compound; symmetry; case; method; lowest q = 0 optical phonon frequency ν_opt (minus sign if imaginary) [cm-1]
hexagonal boron nitride; -; +1.5% uniaxial strain along [0001]; rev-vdW-DF2; 31.73
rutile iridium oxide; -; -3% uniaxial strain along [110], other dimensions held; DFT (PBEsol); 154.8
RbCd2AsS; I-4m2; -; PBE+D3(BJ)+U; 10.88
LaScTe3 (lanthanum scandium telluride); P3m1; -; PBE+D3(BJ); 17.87
CdZnSe2 (cadmium zinc selenide); P3m1; at 4 GPa; DFT (PBEsol); 31.66
delta-hafnium nitride; -; -1% uniaxial strain along [001]; RPBE; 466.0
PbZrO2Se; P4/mmm; -; MACE-MPA-0 (machine-learned potential); -142.4
δ-TiH2; Fm-3m; -; PET-MAD-S 1.6 (machine-learned potential); 1151